## AlPO4 (P3121), temperature: 300
Boltzmann equation in PET-MAD, on a structure that the potential relaxed and DFT didn't results
relative coherence contribution to the lattice thermal conductivity at 300 K (BTE, machine-learned potential): 19 %
4-phonon scattering normalised by total scattering for heat-transporting modes at 300 K (phonon Boltzmann equation, MLFF): 22 %
cutoff MFP giving half of the total lattice thermal conductivity at 300 K by the BTE with a machine-learned force field: 10.9 nm

## LaThN2Br (P3m1, no. 156), temperature: 300
Boltzmann equation in PET-MAD, on a structure that the potential relaxed and DFT didn't results
relative coherence contribution to the lattice thermal conductivity at 300 K (BTE, machine-learned potential): 1 %
4-phonon scattering normalised by total scattering for heat-transporting modes at 300 K (phonon Boltzmann equation, MLFF): 10 %
cutoff MFP giving half of the total lattice thermal conductivity at 300 K by the BTE with a machine-learned force field: 41.3 nm

## Zn2GaTaN4 (I-4, no. 82), temperature: 300
Boltzmann equation in PET-MAD, on a structure that the potential relaxed and DFT didn't results
relative coherence contribution to the lattice thermal conductivity at 300 K (BTE, machine-learned potential): 0.0 %
4-phonon scattering normalised by total scattering for heat-transporting modes at 300 K (phonon Boltzmann equation, MLFF): 4 %
cutoff MFP giving half of the total lattice thermal conductivity at 300 K by the BTE with a machine-learned force field: 219.8 nm

## KNbO2 (P63/mmc, no. 194), temperature: 300
Boltzmann equation in PET-MAD, on a structure that the potential relaxed and DFT didn't results
relative coherence contribution to the lattice thermal conductivity at 300 K (BTE, machine-learned potential): 1 %
4-phonon scattering normalised by total scattering for heat-transporting modes at 300 K (phonon Boltzmann equation, MLFF): 12 %
cutoff MFP giving half of the total lattice thermal conductivity at 300 K by the BTE with a machine-learned force field: 33.7 nm

## Sm2MgCuAs3 (P63mc, no. 186), temperature: 300
Boltzmann equation in PET-OMat, on a structure that the potential relaxed and DFT didn't results
relative coherence contribution to the lattice thermal conductivity at 300 K (BTE, machine-learned potential): 2 %
4-phonon scattering normalised by total scattering for heat-transporting modes at 300 K (phonon Boltzmann equation, MLFF): 6 %
cutoff MFP giving half of the total lattice thermal conductivity at 300 K by the BTE with a machine-learned force field: 51.2 nm

## Ba3In2O6 (I4/mmm, no. 139), temperature: 300
Boltzmann equation in PET-MAD, on a structure that the potential relaxed and DFT didn't results
relative coherence contribution to the lattice thermal conductivity at 300 K (BTE, machine-learned potential): 13 %
4-phonon scattering normalised by total scattering for heat-transporting modes at 300 K (phonon Boltzmann equation, MLFF): 12 %
cutoff MFP giving half of the total lattice thermal conductivity at 300 K by the BTE with a machine-learned force field: 10.2 nm

## OsPo2 (Pa-3), temperature: 300
Boltzmann equation in PET-MAD, on a structure that the potential relaxed and DFT didn't results
relative coherence contribution to the lattice thermal conductivity at 300 K (BTE, machine-learned potential): 2 %
4-phonon scattering normalised by total scattering for heat-transporting modes at 300 K (phonon Boltzmann equation, MLFF): 10 %
cutoff MFP giving half of the total lattice thermal conductivity at 300 K by the BTE with a machine-learned force field: 49.4 nm

## MgScBO4 (P21/m, no. 11), temperature: 300
Boltzmann equation in PET-MAD, on a structure that the potential relaxed and DFT didn't results
relative coherence contribution to the lattice thermal conductivity at 300 K (BTE, machine-learned potential): 4 %
4-phonon scattering normalised by total scattering for heat-transporting modes at 300 K (phonon Boltzmann equation, MLFF): 5 %
cutoff MFP giving half of the total lattice thermal conductivity at 300 K by the BTE with a machine-learned force field: 19.2 nm

## K2Ni2PdTe4 (Fddd), temperature: 300
Boltzmann equation in PET-OMat, on a structure that the potential relaxed and DFT didn't results
relative coherence contribution to the lattice thermal conductivity at 300 K (BTE, machine-learned potential): 19 %
4-phonon scattering normalised by total scattering for heat-transporting modes at 300 K (phonon Boltzmann equation, MLFF): 17 %
cutoff MFP giving half of the total lattice thermal conductivity at 300 K by the BTE with a machine-learned force field: 7.2 nm

## ordered K1.5Na1.5As (P21/m, no. 11), temperature: 300
Boltzmann equation in PET-MAD, on a structure that the potential relaxed and DFT didn't results
relative coherence contribution to the lattice thermal conductivity at 300 K (BTE, machine-learned potential): 42 %
4-phonon scattering normalised by total scattering for heat-transporting modes at 300 K (phonon Boltzmann equation, MLFF): 13 %
cutoff MFP giving half of the total lattice thermal conductivity at 300 K by the BTE with a machine-learned force field: 6.0 nm

## tantalum pentoxide (C2/m, no. 12), temperature: 300
Boltzmann equation in PET-MAD, on a structure that the potential relaxed and DFT didn't results
relative coherence contribution to the lattice thermal conductivity at 300 K (BTE, machine-learned potential): 6 %
4-phonon scattering normalised by total scattering for heat-transporting modes at 300 K (phonon Boltzmann equation, MLFF): 11 %
cutoff MFP giving half of the total lattice thermal conductivity at 300 K by the BTE with a machine-learned force field: 16.5 nm

## RbAgHg3O4 (Cmme), temperature: 300
Boltzmann equation in PET-MAD, on a structure that the potential relaxed and DFT didn't results
relative coherence contribution to the lattice thermal conductivity at 300 K (BTE, machine-learned potential): 31 %
4-phonon scattering normalised by total scattering for heat-transporting modes at 300 K (phonon Boltzmann equation, MLFF): 19 %
cutoff MFP giving half of the total lattice thermal conductivity at 300 K by the BTE with a machine-learned force field: 2.4 nm

## LaHoO2Te (I4mm, no. 107), temperature: 300
Boltzmann equation in PET-OMat, on a structure that the potential relaxed and DFT didn't results
relative coherence contribution to the lattice thermal conductivity at 300 K (BTE, machine-learned potential): 2 %
4-phonon scattering normalised by total scattering for heat-transporting modes at 300 K (phonon Boltzmann equation, MLFF): 6 %
cutoff MFP giving half of the total lattice thermal conductivity at 300 K by the BTE with a machine-learned force field: 20.0 nm

## KZnGaP2 (P3m1), temperature: 300
Boltzmann equation in PET-MAD, on a structure that the potential relaxed and DFT didn't results
relative coherence contribution to the lattice thermal conductivity at 300 K (BTE, machine-learned potential): 1 %
4-phonon scattering normalised by total scattering for heat-transporting modes at 300 K (phonon Boltzmann equation, MLFF): 17 %
cutoff MFP giving half of the total lattice thermal conductivity at 300 K by the BTE with a machine-learned force field: 23.1 nm

## Al2WO6 (P-31m, no. 162), temperature: 300
Boltzmann equation in PET-MAD, on a structure that the potential relaxed and DFT didn't results
relative coherence contribution to the lattice thermal conductivity at 300 K (BTE, machine-learned potential): 2 %
4-phonon scattering normalised by total scattering for heat-transporting modes at 300 K (phonon Boltzmann equation, MLFF): 2 %
cutoff MFP giving half of the total lattice thermal conductivity at 300 K by the BTE with a machine-learned force field: 42.1 nm

## lanthanum oxyselenide (I4/mmm, no. 139), temperature: 300
Boltzmann equation in PET-MAD, on a structure that the potential relaxed and DFT didn't results
relative coherence contribution to the lattice thermal conductivity at 300 K (BTE, machine-learned potential): 1 %
4-phonon scattering normalised by total scattering for heat-transporting modes at 300 K (phonon Boltzmann equation, MLFF): 12 %
cutoff MFP giving half of the total lattice thermal conductivity at 300 K by the BTE with a machine-learned force field: 20.7 nm

## BaY2S4 (Pnma, no. 62), temperature: 300
Boltzmann equation in PET-MAD, on a structure that the potential relaxed and DFT didn't results
relative coherence contribution to the lattice thermal conductivity at 300 K (BTE, machine-learned potential): 7 %
4-phonon scattering normalised by total scattering for heat-transporting modes at 300 K (phonon Boltzmann equation, MLFF): 4 %
cutoff MFP giving half of the total lattice thermal conductivity at 300 K by the BTE with a machine-learned force field: 36.3 nm

## CeThN2Te (P4/mmm, no. 123), temperature: 300
Boltzmann equation in PET-OMat, on a structure that the potential relaxed and DFT didn't results
relative coherence contribution to the lattice thermal conductivity at 300 K (BTE, machine-learned potential): 1 %
4-phonon scattering normalised by total scattering for heat-transporting modes at 300 K (phonon Boltzmann equation, MLFF): 14 %
cutoff MFP giving half of the total lattice thermal conductivity at 300 K by the BTE with a machine-learned force field: 22.1 nm

## KBaAlF6 (P3m1), temperature: 300
Boltzmann equation in PET-MAD, on a structure that the potential relaxed and DFT didn't results
relative coherence contribution to the lattice thermal conductivity at 300 K (BTE, machine-learned potential): 10 %
4-phonon scattering normalised by total scattering for heat-transporting modes at 300 K (phonon Boltzmann equation, MLFF): 13 %
cutoff MFP giving half of the total lattice thermal conductivity at 300 K by the BTE with a machine-learned force field: 7.8 nm

## HfTaN3 (Pmm2, no. 25), temperature: 300
Boltzmann equation in PET-MAD, on a structure that the potential relaxed and DFT didn't results
relative coherence contribution to the lattice thermal conductivity at 300 K (BTE, machine-learned potential): 1 %
4-phonon scattering normalised by total scattering for heat-transporting modes at 300 K (phonon Boltzmann equation, MLFF): 3 %
cutoff MFP giving half of the total lattice thermal conductivity at 300 K by the BTE with a machine-learned force field: 40.5 nm

## MgScON (P4/mmm, no. 123), temperature: 300
Boltzmann equation in PET-MAD, on a structure that the potential relaxed and DFT didn't results
relative coherence contribution to the lattice thermal conductivity at 300 K (BTE, machine-learned potential): 1 %
4-phonon scattering normalised by total scattering for heat-transporting modes at 300 K (phonon Boltzmann equation, MLFF): 10 %
cutoff MFP giving half of the total lattice thermal conductivity at 300 K by the BTE with a machine-learned force field: 42.1 nm

## rhombohedral lanthanum tungsten nitride, temperature: 300, grain: 50
Boltzmann equation in PET-MAD, on a structure that the potential relaxed and DFT didn't results
relative coherence contribution to the lattice thermal conductivity at 300 K (BTE, machine-learned potential): 5 %
4-phonon scattering normalised by total scattering for heat-transporting modes at 300 K (phonon Boltzmann equation, MLFF): 5 %
cutoff MFP giving half of the total lattice thermal conductivity at 300 K by the BTE with a machine-learned force field: 36.2 nm
orientationally averaged lattice thermal conductivity κ_lat with grain-boundary scattering (d = 50 nm, T = 300 K, ML potential, BTE): 5.39 W/m-K

## LiCu2TaS4 (P-42m), temperature: 300
Boltzmann equation in PET-MAD, on a structure that the potential relaxed and DFT didn't results
relative coherence contribution to the lattice thermal conductivity at 300 K (BTE, machine-learned potential): 2 %
4-phonon scattering normalised by total scattering for heat-transporting modes at 300 K (phonon Boltzmann equation, MLFF): 15 %
cutoff MFP giving half of the total lattice thermal conductivity at 300 K by the BTE with a machine-learned force field: 75.3 nm

## AgIn5Te8 (P-42m, no. 111), temperature: 300
Boltzmann equation in PET-MAD, on a structure that the potential relaxed and DFT didn't results
relative coherence contribution to the lattice thermal conductivity at 300 K (BTE, machine-learned potential): 4 %
4-phonon scattering normalised by total scattering for heat-transporting modes at 300 K (phonon Boltzmann equation, MLFF): 14 %
cutoff MFP giving half of the total lattice thermal conductivity at 300 K by the BTE with a machine-learned force field: 51.7 nm